Calculated properties

Crystal, Symmetry, System, Theory, Remark, Result
GaAlBAs3, "P3m1, #156", -, SOGGA11, -, lowest optical phonon frequency at Γ (imaginary shown as negative) 57.12 cm⁻¹
SrTi2C2, "I4/mmm, #139", -, DFT (PBEsol), -, ΔEf -0.23 eV per atom
AuSn2, "R-3m, #166", -, optB88-vdW, without LO-TO splitting, highest optical phonon frequency at Γ 96 cm⁻¹
WCo, "P4/mmm, #123", -, DFT (PBEsol), -, atomic volume 12.7 Å³ per atom
BaCaZnSb2, "Cmc2_1, #36", -, r2SCAN+SOC, -, atomic volume 31.6 Å³ per atom
CdTl4P4S, R3m, -, HISS, -, theoretical E_gap 0.24 eV
CdGaAsS, "R3m, #160", -, DFT (r2SCAN), -, atomic volume 23.9 Å³ per atom
Cs2TeCl2Br4, I4/mmm, on the lattice of Rb2TeCl2Br4, DFT (r2SCAN), without LO-TO splitting, highest optical phonon frequency at Γ 258 cm⁻¹
BaGaAlTe4, P4/nbm, -, hybrid DFT (HSE06), -, theoretical E_gap 1.79 eV
Sr6Ag3AlSn2, C2, +1% uniaxial strain along [001], DFT (r2SCAN), without LO-TO splitting, highest optical phonon frequency at Γ 216 cm⁻¹
Y2ZnAl3, "P3m1, #156", fixed Y2ZnGa3 cell, optB88-vdW, -, DOS near EF (about ±0.2 eV) 0.513 states/eV per atom
HfIrGe2, P4/nmm, -, PET-OMat-S (machine-learned potential), without LO-TO splitting, highest optical phonon frequency at Γ 222 cm⁻¹